Simulation summary

YNi₂Si₂ in I4/mmm, #139; r²SCAN; interband contribution to ε2 at 0.5 eV: 51; interband contribution to ε2 at 0.75 eV: 41; interband contribution to ε2 at 1 eV: 23; interband contribution to ε2 at 1.25 eV: 15; interband contribution to ε2 at 1.5 eV: 13; interband contribution to ε2 at 2 eV: 9.3
MgCu2-type ZrV₂; r²SCAN; ωp: 3.29 eV; square root of the mean-square Fermi velocity: 2.27 ×10⁵ m/s; ρλ: 11.1 ×10⁻¹⁶ Ω m²
TiPt9In2 in P4/mmm; r²SCAN; ε1 at 633 nm: 5.9; absorptive part ε2 of the complex permittivity for 633 nm light: 43
ScSiTe₃ in P3̄1m, #162; r2SCAN+rVV10; G: 17.2 GPa; Young's modulus of elasticity: 42.3 GPa; Poisson's ratio (μ): 0.23; crystal density: 4.95 g/cm3; modulus of hydrostatic compression: 22.6 GPa; universal anisotropy: 2.4
Sc2Ga3Al3 in Pmmm; r²SCAN; elastic modulus c11: 192 GPa; elastic modulus c12: 46.2 GPa; elastic modulus c13: 42.9 GPa; elastic modulus c22: 184 GPa; elastic modulus c23: 39.0 GPa; elastic modulus c33: 175 GPa
Co₂NbGa in Fm3̄m, #225; r²SCAN; number of 4p electrons per gallium atom in filled states: 2.6; occupied Ga 4p band centre relative to EF: -3.62 eV
Ca₂MgPd in P4/mmm, #123; r²SCAN; C_abs/V of a small sphere in water (400–700 nm): 43 μm²/μm³; C_abs/V of a small sphere in water (700–1350 nm): 3.6 μm²/μm³
Sc₆Os₇Al₁₆ in Fm3̄m, #225; r²SCAN; interband contribution to ε2 at 3 eV: 9.5; interband contribution to ε2 at 5 eV: 9.5